Computed values

Within HSE06, Na2ZnBr4 [Pnma] is found to have a calculated VBM–CBM gap of 5.06 eV.
Bi2ZnO5 [Pbca] was studied in HSE06, where its calculated VBM–CBM gap equals 1.40 eV.
Ca2W3O8 [Cm] was studied in HSE06, where its calculated VBM–CBM gap equals 2.00 eV.
distorted trirutile CrTa2O6 was studied in r²SCAN+U, where its calculated VBM–CBM gap equals 0.40 eV.
Within HSE06, Na2Zr(OH)6 [P-3] is found to have a calculated VBM–CBM gap of 6.91 eV.
Ca10InNb5O24 [P-1] was studied in HSE06, where its calculated VBM–CBM gap equals 4.73 eV.
KLiSi2O5 [P21] was studied in r2SCAN, where its calculated VBM–CBM gap equals 5.55 eV.
Within DD-r²SCANH with spin-orbit coupling, NaLu2F7 [R-3m] is found to have a calculated VBM–CBM gap of 12.36 eV.
HfTi2N4 [Cmcm] was studied in HSE06 with spin-orbit coupling, where its calculated VBM–CBM gap equals 0.00 eV.
Within HSE06, Sc2Si2O7 [P-1] is found to have a calculated VBM–CBM gap of 5.83 eV.
ordered CaHg0.5Cd0.5S2 [I-42m] was studied in HSE06, where its calculated VBM–CBM gap equals 2.55 eV.
Within HSE06, Y2GeCl2 [R-3m] is found to have a calculated VBM–CBM gap of 0.51 eV.